DFT results

1. TiAl5 (P-62m): DFT (PBEsol) (remark: doubtful: it includes the strain energy of another functional's geometry) ΔE_mix vs. P63/mmc Ti and P63/mmc Al -88.14 meV per atom